{"formula": "Mo3Al", "sg": "Pm-3n", "case": "yttrium incorporated on the aluminum sublattice (Y_{Al}), rich limits from the elemental reference phases or the onset of spontaneous vacancy formation, neglecting secondary compound phases", "xc": "optB86b-vdW on r2SCAN geometries", "remark": "not checked against measurements", "solution energy (Mo-rich, Y from bulk Y) [eV]": 2.59, "solution energy (Al-rich, Y from bulk Y) [eV]": 3.50}
{"formula": "RhSi", "sg": "Pnma", "case": "ruthenium incorporated on the rhodium sublattice (Ru_{Rh})", "xc": "PBEsol on r2SCAN geometries", "remark": "not checked against measurements", "solution energy (against bulk Ru and bulk Rh) [eV]": 0.51}
{"formula": "NbN", "sg": "P-6m2", "case": "F bound to the N vacancy, F adjacent to 6 Nb and 8 N, including the cost of creating the N vacancy, relative to gas-phase F2 and pure nitrogen", "xc": "PBEsol on rescaled r2SCAN geometries", "remark": "not checked against measurements", "solution energy (without zero-point energy) [eV]": 1.79, "solution energy (with zero-point energy from r2SCAN) [eV]": 1.82}
{"formula": "PtAl2", "sg": "Fm-3m", "case": "Br bound to the Pt vacancy, Pt vacancy creation plus Br insertion beside 8 Al, chemical potentials set by Br2 gas and pure platinum", "xc": "r2SCAN", "remark": "not checked against measurements", "solution energy (without zero-point energy) [eV]": 2.54, "solution energy (with zero-point energy) [eV]": 2.55}
{"formula": "MoN", "sg": "Pnma", "case": "gallium incorporated on the molybdenum sublattice (Ga_{Mo}), rich limits from the elemental reference phases or the onset of spontaneous vacancy formation, neglecting secondary compound phases", "xc": "r2SCAN", "remark": "not checked against measurements; the perfect host can distort, which makes this less sure", "solution energy (Mo-rich, Ga from bulk Ga) [eV]": 1.99, "solution energy (N-rich, Ga from bulk Ga) [eV]": 0.96}
{"formula": "W", "sg": "Pm-3n", "case": "substitutional platinum atom (Pt_{W}), most stable of the symmetry-inequivalent sites", "xc": "RPBE on r2SCAN geometries", "remark": "not checked against measurements", "solution energy (against bulk Pt) [eV]": -0.25}
{"formula": "TiSi", "sg": "Pnma", "case": "aluminum incorporated on the silicon sublattice (Al_{Si})", "xc": "optB86b-vdW on r2SCAN geometries", "remark": "not checked against measurements", "solution energy (against bulk Al and bulk Si) [eV]": 0.89}
{"formula": "ZrB2", "sg": "P6/mmm", "case": "rhodium incorporated on the boron sublattice (Rh_{B}), rich limits from the elemental reference phases or the onset of spontaneous vacancy formation, neglecting secondary compound phases", "xc": "PBEsol on r2SCAN geometries", "remark": "not checked against measurements; may not be converged with the cell's size", "solution energy (Zr-rich, Rh from bulk Rh) [eV]": 2.69, "solution energy (B-rich, Rh from bulk Rh) [eV]": 4.31}
{"formula": "TiAlN2", "sg": "I41/amd", "case": "S bound to the Ti vacancy, S coordinated to 2 N, one Al atom shifted from its own site onto the Ti sublattice, vacancy formation energy included, S referenced to S2 gas and removed Ti to elemental Ti", "xc": "RPBE on rescaled r2SCAN geometries", "remark": "not checked against measurements", "solution energy (without zero-point energy) [eV]": 6.14, "solution energy (with zero-point energy from r2SCAN) [eV]": 6.20}
{"formula": "a-SiOₓ with x = 1.75 and one extra Ir atom", "case": "defect charge -1, E_F at mid-gap, mean over cells (lowest-energy site in each)", "xc": "DD-PBE0 on r2SCAN geometries", "remark": "not checked against measurements; the glass is a bond-switching model", "solution energy (against a free Ir atom) [eV]": -2.93}
{"formula": "IrSi", "sg": "Pnma", "case": "zinc incorporated on the iridium sublattice (Zn_{Ir})", "xc": "PBEsol on r2SCAN geometries", "remark": "not checked against measurements", "solution energy (against bulk Zn and bulk Ir) [eV]": 1.02}
{"formula": "interstitial Ga in low-density vitreous SiO2", "case": "defect charge +1, E_F at mid-gap, mean over cells (lowest-energy site in each)", "xc": "r2SCAN+rVV10 on r2SCAN geometries", "remark": "not checked against measurements; the glass is a bond-switching model", "solution energy (against bulk Ga) [eV]": 1.05, "solution energy (against a free Ga atom) [eV]": -1.98}
{"formula": "TaB2", "sg": "P6/mmm", "case": "interstitial W", "xc": "r2SCAN", "remark": "not checked against measurements; the ideal crystal is unstable in this method; it pushes an atom of B off its site", "solution energy (against bulk W) [eV]": 10.25}
{"formula": "Mo3Si", "sg": "Pm-3n", "case": "hafnium incorporated on the silicon sublattice (Hf_{Si}), rich limits from the elemental reference phases or the onset of spontaneous vacancy formation, neglecting secondary compound phases", "xc": "r2SCAN", "remark": "not checked against measurements", "solution energy (Mo-rich, Hf from bulk Hf) [eV]": 0.92, "solution energy (Si-rich, Hf from bulk Hf) [eV]": 2.24}
{"formula": "amorphous GeO2", "case": "one HF molecule, at one cell's lowest site, centred 2.44 Å from the nearest atom of the undisturbed glass, closest contact H to O 1.61 Å", "xc": "r2SCAN+rVV10", "remark": "not checked against measurements; a learned potential made the glass", "solution energy (from the free gas, negative if bound) [eV]": -0.66, "zero-point correction to the solution energy [eV]": 0.08}
{"formula": "Ti5Si3", "sg": "P63/mcm", "case": "Y on Si's site", "xc": "PBEsol on r2SCAN geometries", "remark": "not checked against measurements", "solution energy (against bulk Y and bulk Si) [eV]": 5.25}
{"formula": "MoC", "sg": "P-6m2", "case": "Fe on C's site", "xc": "PBEsol on r2SCAN geometries", "remark": "not checked against measurements", "solution energy (against bulk Fe and diamond) [eV]": 4.44}
{"formula": "TiSi2", "sg": "Cmcm", "case": "interstitial Ru", "xc": "optB86b-vdW on r2SCAN geometries", "remark": "not checked against measurements", "solution energy (against bulk Ru) [eV]": 1.00}
{"formula": "amorphous phase of GeS2", "case": "one N2 molecule, lowest-energy site in one cell, centered 3.32 Å from the nearest atom of the pristine glass, shortest contact N–S 3.13 Å", "xc": "PBE0-D3(BJ) on r2SCAN+rVV10 geometries", "remark": "not checked against measurements; a learned potential made the glass", "solution energy (from the free gas, negative if bound) [eV]": -0.22}
{"formula": "NbB2", "sg": "P6/mmm", "case": "chromium incorporated on the niobium sublattice (Cr_{Nb})", "xc": "PBEsol on r2SCAN geometries", "remark": "not checked against measurements", "solution energy (against bulk Cr and bulk Nb) [eV]": 1.54}
{"formula": "Ir", "sg": "Fm-3m", "case": "argon interstitial defect (Ar_{i}), Ar dissolved from Ar gas into its most stable position, adjacent to 4 Ir", "xc": "RPBE on rescaled r2SCAN geometries", "remark": "not checked against measurements; the small cell strains the interstitial, raising its energy", "solution energy (without zero-point energy) [eV]": 15.58, "solution energy (with zero-point energy from r2SCAN) [eV]": 15.65}
{"formula": "NiSi", "sg": "Pnma", "case": "C trapped at a vacancy of Si, C next to 5 Ni, including the vacancy's formation, C taken from CH4 with release of H2, removed Si referred to the pure element", "xc": "r2SCAN", "remark": "not checked against measurements", "solution energy (without zero-point energy) [eV]": 4.68, "solution energy (with zero-point energy) [eV]": 4.09}
{"formula": "ZrC", "sg": "Fm-3m", "case": "Pt on C's site, rich limits set by the pure elements or spontaneous vacancies, ignoring other compounds", "xc": "RPBE on r2SCAN geometries", "remark": "not checked against measurements", "solution energy (Zr-rich, Pt from bulk Pt) [eV]": 2.36, "solution energy (C-rich, Pt from bulk Pt) [eV]": 3.23}
{"formula": "MoSi2", "sg": "I4/mmm", "case": "Mg on Si's site, rich limits set by the pure elements or spontaneous vacancies, ignoring other compounds", "xc": "r2SCAN", "remark": "not checked against measurements; may not be converged with the cell's size", "solution energy (Mo-rich, Mg from bulk Mg) [eV]": 0.55, "solution energy (Si-rich, Mg from bulk Mg) [eV]": 1.26}